| compound | symmetry | system | method | real part of the refractive index at 1000 nm from HSE06 bands (provided the direct gap exceeds the photon energy) | birefringence Δn at 1000 nm from the HSE06 band structure (for a photon energy below the direct gap) |
|---|---|---|---|---|---|
| orthorhombic Ag2CdGeO4 | Pmn21 | wavelength: 1000 | HSE06 with independent particles, at 1000 nm | 2.03 | 0.059 |